[DFT-PBEsol] Cr at the symmetric [1-100] tilt grain boundary with (11-21) boundary plane in hcp Ru, one solute atom per 0.84 nm² (remark: the same calculation in r2SCAN missed its lab check): solute segregation energy to the lowest-energy site from a substitutional site in bulk Ru (negative if bound) = -0.21 eV